DFT results

According to RPBE on r²SCAN+rVV10 geometries, a single Re adatom on suspended graphene with a six-atom vacancy formed by removing one hexagonal ring (remark: the same calculation in r2SCAN+rVV10 missed its lab check) has a relative energy of the deepest site (zero: adatom on pristine sheet) of -8.96 eV.

At the rev-vdW-DF2 on r²SCAN+rVV10 geometries level, Re on free-standing 1L h-BN with an H-passivated single-ring hexavacancy, one H on each of its 6 edge atoms (remark: the same calculation in r2SCAN+rVV10 missed its lab check; a lower state that displaces an atom of the sheet isn't counted) shows a relative energy of the deepest site (zero: adatom on pristine sheet) of 0.10 eV.

According to rev-vdW-DF2 on r²SCAN+rVV10 geometries, one Re atom on a free-standing trigonal-prismatic (1H) MoS2 monolayer missing two adjacent S atoms from its upper face (remark: the same calculation in r2SCAN+rVV10 missed its lab check) has an energy difference between the penetration transition state and an adatom on the pristine sheet, positive if the transition state is higher of -0.07 eV.

At the RPBE on r²SCAN+rVV10 geometries level, single Re atom on freestanding 1T-HfS2 monolayer with two S vacancies at nearest sites on opposite faces (remark: the same calculation in r2SCAN+rVV10 missed its lab check) shows a relative energy of the deepest site (zero: adatom on pristine sheet) of -1.37 eV and an energy difference between the penetration transition state and an adatom on the pristine sheet, positive if the transition state is higher of -0.15 eV.